First-principles data

With rev-vdW-DF2, we obtain for the reaction Ir(EtCp)(chd)* → Ir(cyclo[C(CHCH3)CHCHCHCH])(chd)* + H* on Ir(211) (chd: 1,3-cyclohexadiene) (remark: this method missed its lab check; an adsorbate's ring lies on the surface, and has nearly left its metal; the saddle is mainly another motion than the bond's breaking) an activation barrier from the adsorbed reactant of 0.31 eV. Calculations on the CH3CH2OH* → CH2CH2OH* + H* reaction on toluene-precovered (1.1 toluene/nm²) Mo(110) (1.75 nm² cell) with r2SCAN+rVV10//rev-vdW-DF2 (remark: the same calculation in rev-vdW-DF2 missed its lab check on clean surfaces' barriers) yield an activation barrier from the adsorbed reactant of 0.73 eV and a reverse activation barrier from the separately adsorbed products of 1.39 eV. With rev-vdW-DF2, we obtain for the elementary step SiH(CH3)3* → SiH(CH3)2* + CH3* on the Ru(0001) surface precovered by acetylacetonate (2.5 per nm²) (1.59 nm² cell, acac: acetylacetonate) (remark: this method missed its lab check on clean surfaces' barriers; the saddle has no imaginary mode on a rigid slab; DFT didn't follow the whole path; an earlier saddle may be higher) an activation barrier from the adsorbed reactant of 0.73 eV. With optB88-vdW//rev-vdW-DF2, we obtain for Al(CH3)* → Al* + CH3* on Rh(100) (remark: the same calculation in rev-vdW-DF2 missed its lab check) an activation barrier from the adsorbed reactant of 0.65 eV.